Task: estimate the r²SCAN with HSE06 band edges result for the point defect H$_\text{Si}$ in FeSi-type ruthenium monosilicide [P2$_1$3] (at the chemical-potential limit giving the lowest formation energy, Δμ(H) = -0.71 eV, Δμ(Si) = -1.32 eV (elemental references)) (remark: an unsure finite-size correction; not checked against measurements).
Answer: formation energy E$_f$ of the defect with charge -2 for a Fermi level at the top of the valence band 2.77 eV, formation energy E$_f$ of the defect with charge -3 for a Fermi level at the top of the valence band 3.29 eV and defect formation energy at mid-gap 2.03 eV

Task: estimate the ωB97M-V//ωB97X-D3(BJ) result for the gas-phase dissociative ionization e⁻ + Ti(allyl)Cl3 → TiCl3⁺ + allyl + 2 e⁻ (remark: not checked against measurements).
Answer: thermochemical threshold at 0 K 10.81 eV

Task: estimate the HSE06 result for an Al atom (bonded to 4 O at 1.81 to 2.04 Å; 1.5 Å from the defect's centre; 1.0 Å into the amorphous Al2O3 from the interface) at an O vacancy (charge 0; 1.0 Å into the amorphous Al2O3 from the interface) in a stack of amorphous HfO$_2$/amorphous Al$_2$O$_3$ heterostructure (remark: one small model of the interface).
Answer: ground-state intrinsic atomic orbital (IAO) charge on the aluminum atom 0.90 e

Task: estimate the r²SCAN + spin-orbit coupling + Boltzmann transport with a constant relaxation time result for D0a TaNi$_3$ (geometry optimized at the r²SCAN level, axis convention a < c < b) (remark: the same calculation in r2SCAN missed its lab check on Hall coefficients for a constant mean free path; so anisotropic that a polycrystal's value can lie far from the mean).
Answer: ordinary Hall coefficient for B ∥ a and ω$_{cτ}$ ≪ 1 at 295 K (R$_H$ < 0 for electrons) 8.21 ×10⁻¹⁰ m³/C, low-field ordinary Hall constant at 295 K for a field applied along the b direction (positive if hole-like) 3.06 ×10⁻¹⁰ m³/C, R$_H$ (ordinary, B → 0, B ∥ c, T = 295 K, negative if electron-like) 2.95 ×10⁻¹⁰ m³/C and ordinary R$_H$ at 295 K (low-field limit, directional average, negative if electron-like) 4.74 ×10⁻¹⁰ m³/C

Q: What does DD-PBE0 on HSE06 geometries give for B on Si's site in HfSiO4 [I41/amd] (charge 0, spin 1/2, about Cs symmetry, nucleus: Si with 4 O at 1.62 to 1.63 Å, 3.2 Å from the atom with the most spin) (remark: the isotropic part lacks core polarization)?
A: The ²⁹Si Fermi contact term is 0.80 MHz and the anisotropic HF interaction constant b for ²⁹Si (defined by A∥ = a + 2b) is -0.38 MHz.

Task: estimate the r²SCAN+rVV10 result for orthorhombic Pca2₁ ZrO$_2$ (-1% biaxial strain in the (001) plane of the film).
Answer: cell volume normalized per cation site 33.44 Å^3, mean polar displacement of the anions from their fluorite sites 0.297 Å and σ$_∥$ (mean in-plane stress, tensile positive) -4.8 GPa

Task: estimate the ωB97M-V//ωB97X-D3(BJ) result for the gas-phase dissociation TaCl4(NMe2)⁻ → TaCl3(NMe2)⁻ + Cl (remark: not checked against measurements; a ground state's spin is unsure; spin-contaminated).
Answer: D(0 K) 4.71 eV

Q: What does r²SCAN+rVV10 give for a 2-atom Pt cluster on CH$_3$-terminated Si(111), with one CH$_3$ per top-layer Si atom (lowest-energy isomer identified, without surface reaction) (remark: this method missed its lab check; includes a reaction with the surface; rests on an intact structure that is metastable against reacting with the surface)?
A: The E$_b$/n relative to isolated adatoms (positive = attractive) is -1.73 eV and the binding energy of one atom to the rest of the adsorbed cluster, relative to an isolated adatom (positive if bound) is -3.47 eV.

Q: What does transition-state theory on r²SCAN+rVV10 give for the reaction [C2H5S]* + HfCl4 → Cl* + [C2H5S]HfCl3 at a full inhibitor layer of ethanethiol (bound by EtSH + OH* → C2H5S* + H2O; 3.3 per nm²), less one molecule per cell, on amorphous HfO$_2$ surface bearing 6.7 OH groups per nm² (1.19 nm² supercell, gas pressure 10 Pa) (remark: not checked against measurements; from a constrained structure, not a true saddle; one patch of a glass that a learned potential made; the true top may be higher; with estimated vibrations)?
A: The Arrhenius activation energy at 250 °C, relative to the adsorbed state is 1.15 eV, the log10(ν / s⁻¹) of the reaction out of the adsorbed state at 250 °C is 13.1, the log k (base 10, k in s⁻¹) for the surface reaction from the adsorbed state at 250 °C is 2.1 and the log10 of the reaction probability per surface collision at 250 °C is 0.0.

Q: What does r2SCAN give for a Ga atom (with a share of the trapped electrons; neighbours O at 1.87, 1.91 and 1.93 Å; nearest metal In at 2.68 Å; 1.56 Å from the defect) at an O vacancy holding one H (charge -1; as H on metal; the missing O was bonded to 3 In and 1 Ga; nearest metals Ga at 1.6 Å, In at 1.7 Å, In at 2.3 Å, In at 2.5 Å and Ga at 3.7 Å) in amorphous oxide with a metal composition of In:Ga:Zn = 3:2:1 (remark: not checked against measurements; a learned potential made the glass; it may ionize in a larger cell; metals trap two of the electrons, and in HSE06 such forms are almost never as stable as charge +1; without the cell's charged background, about 0.2 eV higher per unit of positive charge; with the core hole its sign may differ)?
A: The initial-state Ga 1s core-level binding energy shift relative to the Ga average in the defect-free film is -0.33 eV and the change in the atom's initial-state Ga 1s binding energy on introducing the defect is -0.30 eV.

Task: estimate the r²SCAN+rVV10 result for a free-standing θ-Al$_2$O$_3$($\bar{2}$01) slab (C2/m) with 10 cation layers (indices based on a 11.8 × 2.9 × 5.6 Å unit cell, bare surfaces) (remark: not checked against measurements).
Answer: mean bond length in cation plane 1 from each surface, averaged over both sides 1.828 Å, mean bond length in cation plane 2 from each surface, averaged over both sides 1.836 Å, mean bond length in cation plane 3 from each surface, averaged over both sides 1.847 Å, mean bond length in cation plane 4 from each surface, averaged over both sides 1.852 Å and mean bond length in cation plane 5 from each surface, averaged over both sides 1.849 Å

Task: estimate the r²SCAN+rVV10 result for one Ar atom in amorphous SiOC (9 at.% C, no H, modeled as Si$_{42}$C$_{10}$O$_{64}$) (guest in the most stable position of one cell, its centre 3.38 Å from the nearest atom of the empty glass, nearest guest–host pair Ar–O at 3.39 Å) (remark: not checked against measurements; the glass is a bond-switching model).
Answer: binding energy of the dissolved species in the host (free gas as zero, negative if bound) -0.27 eV and change in zero-point energy on dissolution 0.01 eV

Q: What does a collision-limit estimate on PBE0-D3(BJ) give for the gas-phase reaction Rh(thd)(C2H4)2 → Rh(thd)(C2H4) + C2H4 (thd: 2,2,6,6-tetramethyl-3,5-heptanedionato) (remark: not checked against measurements)?
A: The upper-limit estimate of log10(k$_∞$ / s⁻¹) at T = 200 °C is -0.1, the upper-limit estimate of log10(k$_∞$ / s⁻¹) at T = 300 °C is 3.2 and the upper-limit estimate of log10(k$_∞$ / s⁻¹) at T = 400 °C is 5.6.

Q: What does optB88-vdW//rev-vdW-DF2 give for the reaction CH2N* → HCN* + H* on Cu(111) (remark: not checked against measurements)?
A: The surface reaction energy ΔE, each adsorbate in its own cell is 0.57 eV.

Task: estimate the HSE06 on r²SCAN geometries result for an O atom (bonded to 1 In, 1 Ga and 2 Zn; 2.72 Å from the defect) at interstitial H (charge -1; as a hydroxyl; nearest metals Zn at 2.3 Å, Zn at 2.5 Å, Zn at 2.6 Å, In at 2.7 Å and Ga at 3.3 Å) in amorphous InGaZnO4 (remark: such values missed their lab check; a learned potential made the glass; it may ionize in a larger cell; metals trap two of the electrons, and in HSE06 such forms are almost never as stable as charge +1).
Answer: ¹⁷O QCC (C_Q) 2.14 MHz

Task: estimate the ωB97X-D3(BJ) result for gaseous ReF5⁺ (doublet, cation of: rhenium pentafluoride).
Answer: vibrational zero-point energy 0.336 eV, lowest vibrational frequency in the harmonic approximation 38 cm^-1 and highest normal-mode frequency (harmonic) 848 cm^-1

Task: estimate the rev-vdW-DF2 result for the reaction Ru(cymene)(tmm)* → Ru(CH2C(CH)CH2)(cymene)* + H* on Ru(0001) precovered with 10.1 H per nm² (1.59 nm² cell, cymene: p-cymene, tmm: trimethylenemethane) (remark: this method missed its lab check on clean surfaces' barriers; the search may have missed a lower arrangement of the layer).
Answer: transition-state energy relative to the adsorbed reactant 0.19 eV

Task: estimate the HSE06 result for interstitial hydrogen near the interface of a HfO$_2$/SiO$_2$ stack on Si$_{0.5}$Ge$_{0.5}$(001) strained to the Si lattice (0.3 Å into the Si0.5Ge0.5 from interface 1, the upper (001) face of Si0.5Ge0.5 against SiO2, bonded to 1 Ge + 1 Si at charge +1, bonded to 1 Si at charge -1) (remark: one site in one model; this method missed its lab check).
Answer: +1/-1 CTL relative to the Si$_{0.5}$Ge$_{0.5}$ VBM 0.32 eV, thermodynamic transition level (+1/-1), energy below the conduction band edge of Si$_{0.5}$Ge$_{0.5}$ 0.42 eV, (+1/-1) charge transition level above the VBM of amorphous SiO$_2$ 4.81 eV, (+1/-1) charge transition level below the CBM of amorphous SiO$_2$ 2.66 eV, (+1/-1) charge transition level above the VBM of amorphous HfO$_2$ 4.03 eV and (+1/-1) charge transition level below the CBM of amorphous HfO$_2$ 1.53 eV

Task: estimate the r²SCAN+rVV10//PBE0-D3(BJ) result for the gas-phase reaction SiI3OCH3 → SiIOCH3 + I2 (remark: not checked against measurements).
Answer: enthalpy change for the reaction at 298 K 288.9 kJ mol⁻¹

Task: estimate the LAK on r²SCAN geometries result for an In atom (bonded to 6 O; 3.98 Å from the defect) at an O vacancy (charge +2; the missing O was bonded to 2 In and 1 Ga; nearest metals In at 2.1 Å, Ga at 2.5 Å, In at 2.6 Å, In at 3.2 Å and In at 3.3 Å) in amorphous In-Ga oxide (In:Ga = 1:1) (remark: such values missed their lab check, which had only other elements; a learned potential made the glass; includes a lasting rearrangement of the glass).
Answer: QCC C_Q for In-115 108 MHz

Task: estimate the r2SCAN result for P substituting for Ni at the coincidence interface of NiAl(110) with Ru(0001) (substituting on the most compressed Ni site, one solute atom per 0.93 nm², matched at 8:15 surface cells, rotated by 30°, Ru strained by -0.2% and -2.2%) (remark: not checked against measurements; an idealized interface, with no sites tried inside the Ru).
Answer: E$_{seg}$ relative to a substitutional site in bulk NiAl (negative if bound) -0.19 eV

Q: What does r²SCAN+rVV10 give for one NH3 molecule in amorphous SiO2 (at one cell's lowest site, centred 2.29 Å from the nearest atom of the undisturbed glass, closest contact H to O 1.88 Å, at rest) (remark: a learned potential made the glass)?
A: The net Bader charge on the molecule is 0.04 e, the largest bond distance within the molecule is 1.023 Å, the largest single-atom displacement of the glass network is 0.30 Å and the distortion energy of the glass matrix is 1.26 eV.

Task: estimate the r²SCAN+rVV10//rev-vdW-DF2 result for the reaction Rh(PF3)2* → Rh(PF3)* + PF3* on Al/Rh-terminated RhAl(110) (remark: this method puts whole depositions too far uphill).
Answer: surface reaction energy ΔE, each adsorbate in its own cell -0.02 eV

Task: estimate the r2SCAN result for the point defect Nb$_\text{Si}$ in 4H-silicon carbide (at a cubic (k) Si lattice site, total spin moment 1 μB in the 0 charge state and 2 μB in the -1 charge state) (remark: this method missed its lab check).
Answer: acceptor level (0/-) above E$_v$ 2.42 eV and acceptor level (0/-) below E$_c$ 0.19 eV